Calculated properties

PET-OMat-S (machine-learned potential) gives monoclinic LiCa₂La₃Co₃Cu₃ [C2] a bulk modulus B of 42 GPa.
MACE-MPA-0 (machine-learned potential) gives rhombohedral Ca₂CuAl₃ [R-3m] a bulk modulus B of 60 GPa.